DFT results

When K₂BC₃N₃ (space group Fdd2, no. 43) is calculated with r²SCAN, the Bader volume averaged over K sites is 20.9 Å3, the Bader volume averaged over B sites is 6.7 Å3, the Bader volume averaged over C sites is 15.0 Å3 and the Bader volume averaged over N sites is 21.8 Å3.
When Rh₂PtGe₄ (space group C2/m, no. 12) is calculated with r²SCAN, the imaginary dielectric function ε2 (interband only) at 3 eV is 14 and the imaginary dielectric function ε2 (interband only) at 5 eV is 13.
We ran r²SCAN+rVV10 on LiPaI₆ (space group C2, no. 5) and found that its nearest-neighbour Li–I distance is 2.86 Å and its nearest-neighbour Pa–I distance is 2.92 Å.
When Ca₇MgZn₂ (space group I4/mmm, no. 139) is calculated with r²SCAN, the ωp is 2.65 eV, the root-mean-square Fermi velocity is 3.51 ×10⁵ m/s, the resistivity–mean free path product (ρλ) is 27.6 ×10⁻¹⁶ Ω m², the minimum plasma frequency is 2.31 eV, the max. plasma freq. is 2.80 eV and the electrical resistivity times electron mean free path (ρ·λ) for transport along the best axis is 24.1 ×10⁻¹⁶ Ω m².
We ran r²SCAN on VW₃Mo₈ (space group Immm, no. 71) and found that its smallest molybdenum–molybdenum separation d_min is 2.71 Å, its nearest-neighbour V–Mo distance is 2.71 Å and its nearest-neighbour W–Mo distance is 2.71 Å.
We ran r²SCAN on PtSnTe (space group P2₁3, no. 198) and found that its Bader volume averaged over Pt sites is 23.1 Å3, its Bader volume averaged over Sn sites is 20.3 Å3 and its Bader volume averaged over Te sites is 26.6 Å3.
When Pd₂Tl (space group Pnma, no. 62) is calculated with r²SCAN, the number of electrons in occupied 4d states per Pd atom is 9.4, the occupied Pd 4d band centre relative to EF is -2.56 eV, the number of electrons in occupied 6s states per Tl atom is 1.3, the occupied Tl 6s band centre relative to EF is -7.10 eV, the number of electrons in occupied 6p states per Tl atom is 1.8 and the occupied Tl 6p band centre relative to EF is -3.44 eV.
We ran r²SCAN on Sr₆Ag₂Au (space group P2₁/c, no. 14) and found that its formation energy per atom is -0.3 eV per atom.
We ran r²SCAN on Pd₈AuSb₂ (space group Cm, no. 8) and found that its nearest-neighbour Pd–Sb distance is 2.58 Å, its smallest palladium–palladium separation d_min is 2.67 Å and its nearest-neighbour Pd–Au distance is 2.71 Å.
We ran r²SCAN+SOC on CH3O4PZn (space group R-3) and found that its spin splitting of the valence band is 0.00 meV, its valence-band spin-splitting constant is 0.00 eV Å, its magnitude of the conduction-band spin splitting is 0.00 meV and its conduction-band spin-splitting constant α is 0.00 eV Å.
When Pt5Cu2Au (space group Pbam) is calculated with r²SCAN, the imaginary dielectric function ε2 (interband only) at 3 eV is 9.6 and the imaginary dielectric function ε2 (interband only) at 5 eV is 4.7.
We ran r²SCAN on GdFe₂B₂ (space group I4/mmm, no. 139) and found that its real dielectric function ε1(633 nm) is 1.3 and its ε″(633 nm) is 16.
When Cs2TlIF2 (space group P4/mmm) is calculated with r²SCAN+rVV10, the electron effective mass m* is 0.38 m_e.
When Ti₈C₃N₂ (space group C2/m, no. 12) is calculated with r²SCAN, the average interband contribution to Im(ε) in the 800–2500 nm range is 31.
We ran r²SCAN+U+rVV10 on CsRbCo₂Br₈ (space group P1̄, no. 2) and found that its electron effective mass me* at 5° to [110] is 12 m_e.
When PdS₂O₅ (space group Cmcm, no. 63) is calculated with r²SCAN+rVV10, the effective mass of electrons along the crystallographic c axis is 0.99 m_e, the electron effective mass along the b axis is 2.0 m_e and the electron effective mass along the a axis is 31 m_e.